Simulation summary

Task: estimate the GGA-PBEsol result for In4NAs2Bi (I-4).
Answer: C<sub>44</sub> 26.60 GPa, Voigt-Reuss-Hill Poisson ratio ν<sub>VRH</sub> 0.341, isotropic aggregate V<sub>P</sub> 3.669 km s⁻¹, transverse acoustic velocity v<sub>T</sub> in polycrystalline form 1.803 km s⁻¹ and θ<sub>D</sub> from elastic constants 202.7 K